Simulation summary

compound, space group, case, functional, remark, result
AsClSe, P3m1, -, DFT (LDA), -, calculated lowest direct band-gap energy E_dir 0.981 eV
Al₃AsGaN₃, P3m1, -, DFT-HSE06, -, mean density of states in a window of roughly ±0.2 eV centred on E_F 0.089 states/eV per atom
PtS₂Se₂Sn, P3̄m1, "+2% biaxial strain in (0001), no Poisson relaxation", OFR2, -, calculated VBM–CBM gap 0.3 eV
InSnZn₂, Fm3̄m, -, DFT-HSE06, doubtful, Fermi velocity averaged over the Fermi surface 9.197 10⁵ m/s
C₄Hf₂NbTa, P2/m, -, DFT-PBEsol, without LO-TO splitting, highest optical phonon frequency at Γ 708 cm^-1
Sn2GeSTe2, P3m1, at 2 GPa, DFT-r2SCAN, -, mean atomic volume 27 Å³ per atom
AlN₄Sc₂Y, P4mm, -, DFT-PBEsol, doubtful: two programs disagree under PBEsol; without LO-TO splitting, highest optical phonon frequency at Γ 742 cm^-1
Cd₄Se₅Sn, I4̄, ε_biax = +2% in the (001) plane, DFT-HSE06, -, calculated VBM–CBM gap 1.9 eV
AlInN₄Sc₂, P3m1, -, DD-PBE0, -, calculated lowest direct band-gap energy E_dir 3.051 eV
BGaTi, P6̄m2, -, MS0, doubtful: it includes the strain energy of another functional's geometry, enthalpy of mixing ΔH_mix from the P6/mmm end members TiB₂ and TiGa₂ 433.1 meV/atom
GaInYZr, P4mm, in the ScZrInGa lattice, DFT-PBEsol, -, calculated VBM–CBM gap 0.0 eV
CdO₆PbTe, P312, -, BEEF-vdW, -, mean atomic volume 14 Å³ per atom
1T-palladium diselenide, P3̄m1, sheared by +2.25% between the [0001] and [11̄00] axes, DFT-PBEsol, -, min. optical phonon freq. at Γ (imag. as negative) 111.9 cm^-1
indium vanadate (InVO₄), Cmcm, "+1.6% [100] uniaxial strain, lateral dimensions fixed", DFT-HSE06, -, calculated lowest direct band-gap energy E_dir 4.662 eV
AgInSnSe4, I-4, -, TASK, -, calculated lowest direct band-gap energy E_dir 1.707 eV
BaBi₂O₆Pd, R3, -, SevenNet-l3i5 (machine-learned potential), -, G_Hill 24.77 GPa; E_Hill 65.90 GPa; C11 124.3 GPa; C12 70.99 GPa; C13 40.51 GPa; C33 70.78 GPa